Calculated properties

amorphous SiO$_2$ with a methylated surface, used as a model of SiOCH, having 2.8 Si-CH$_3$ and 1.4 OH per square nanometer, reaction O-H* + CoCp(CO)2 → O-Co(CO)2* + CpH (CoCp(CO)2 = dicarbonyl(cyclopentadienyl)cobalt), surface cell area 1.45 nm², p = 10 Pa
functional: transition-state theory on r2SCAN+rVV10
remark: this method missed its lab check on sticking probabilities; a structure isn't fully relaxed; one patch of a glass that a learned potential made; the slab may have a lower form
log10(net TOF / s⁻¹) at 150 °C, without competing reactions: -15.2
log10(net TOF / s⁻¹) at 250 °C, without competing reactions: -11.7
log10(net TOF / s⁻¹) at 350 °C, without competing reactions: -9.7
log10(net TOF / s⁻¹) at 450 °C, without competing reactions: -8.4

amorphous HfO$_2$ with 6.7 OH/nm², reaction Hf(NMe2)4 → HfC8H24N4(H)* (in which the surface's O-H bond parts, with what it took from the surface in brackets; Hf(NMe2)4 = tetrakis(dimethylamido)hafnium) at a full inhibitor layer of trimethoxy(phenyl)silane (bound by SiPh(OMe)3 + H* → SiC8H11O2* + CH4O; 2.5 per nm²), less one molecule per cell,, surface cell area 1.19 nm², p = 10 Pa
functional: transition-state theory on HSE06-D3(BJ)//r2SCAN+rVV10
remark: not checked against measurements; a product has no bond to the surface, and might desorb; one patch of a glass that a learned potential made; the product can fall back, so it assumes a further step that takes 1 s; the reference layer relaxed to a lower form; with estimated vibrations
log10(net TOF / s⁻¹) at 150 °C, without competing reactions: -17.4
log10(net TOF / s⁻¹) at 250 °C, without competing reactions: -18.0
log10(net TOF / s⁻¹) at 350 °C, without competing reactions: -18.5

a-Si$_3$N$_4$ with an areal density of 4.3 per nm² for NH$_2$ and 4.3 per nm² for NH, reaction [C4H8O]* + Mo(PhEt)2 → [C4H8O]Mo(PhEt)* + PhEt (Mo(PhEt)2 = bis(ethylbenzene)molybdenum) at a full inhibitor layer of butanal (bound by butanal → C4H8O*; 0.9 per nm²), surface cell area 1.16 nm², p = 10 Pa
functional: transition-state theory on optB88-vdW//r2SCAN+rVV10
remark: not checked against measurements; crowded by its periodic images; from a constrained structure, not a true saddle; its edge-sharing tetrahedra may be unusually reactive; one patch of a glass that a learned potential made; the slab has a lower form; with estimated vibrations
log10(net TOF / s⁻¹) at 150 °C, without competing reactions: -13.5
log10(net TOF / s⁻¹) at 250 °C, without competing reactions: -10.8
log10(net TOF / s⁻¹) at 350 °C, without competing reactions: -9.5

clean Ru(0001), reaction Ru(acac)2(CO)2 → C12H13O6Ru* + H* (by C-H scission; Ru(acac)2(CO)2 = bis(acetylacetonato)dicarbonylruthenium), surface cell area 1.57 nm², p = 10 Pa
functional: transition-state theory on r2SCAN+rVV10
remark: this method missed its lab check on sticking probabilities; assumes that the H is carried off; the adsorbed molecule has a nearly broken bond; with estimated vibrations
log10(net TOF / s⁻¹) at 150 °C, without competing reactions: 3.7
log10(net TOF / s⁻¹) at 250 °C, without competing reactions: 4.1
log10(net TOF / s⁻¹) at 350 °C, without competing reactions: 4.0
log10(net TOF / s⁻¹) at 450 °C, without competing reactions: 4.0